Crystal  Space group  Theory  Result
trigonal FeAlSb  P3m1  r2SCAN+rVV10  total magnetic moment per atom 0.00 μB/atom
trigonal B<sub>5</sub>C<sub>2</sub>N<sub>5</sub>  P3m1  DFT-r2SCAN  theoretical density 3.50 g cm⁻³; energy above the convex hull of competing phases 141 meV/atom; atomization energy per atom 6.85 eV per atom